formula; symmetry; method; average Bader charge of Ag [e]; average Bader charge of Au [e]; average Bader charge of Zn [e]
Ag8AuZn2; #12; DFT-r2SCAN; -0.04; -0.52; 0.40